- ScF3(100) at its sixfold site, reaction Sc* + 3 F* + 2 CO(g) → Sc vacancy + ScF3(CO)2(g) at a top Sc atom (originally bonded to 6 F), 1.62 nm² cell: rev-vdW-DF2//r2SCAN+rVV10 (remark: not checked against measurements; includes a rearrangement of the surface; the vacancy's form may be peculiar to r2SCAN+rVV10) overall reaction energy per atom removed 3.31 eV
- bulk HfF4 in C2/c, etch reaction HfF4(s) + 4 H2O(g) → Hf(OH)4(g) + 4 HF(g): rev-vdW-DF2//r2SCAN+rVV10 (remark: only r2SCAN+rVV10 has a lab check's verdict) overall reaction energy per atom removed 4.17 eV
- BaF2(111), reaction Ba* + 2 F* + Si(CH3)3(OCH3)(g) → Ba vacancy + BaF(OCH3)(g) + SiF(CH3)3(g) at a top Ba atom (originally bonded to 7 F), 1.48 nm² cell: RPBE//r2SCAN+rVV10 (remark: r2SCAN+rVV10 missed its lab check on which materials etch) overall reaction energy per atom removed 4.45 eV
- (001) facet of SnF4, reaction Sn* + 4 F* + 3 HCOOH(g) → Sn vacancy + SnF(HCOO)3(g) + 3 HF(g) at a top Sn atom (originally bonded to 6 F), A = 1.65 nm² per surface cell: ωB97M-V//r2SCAN+rVV10 (remark: r2SCAN+rVV10 missed its lab check on which materials etch) overall reaction energy per atom removed 3.80 eV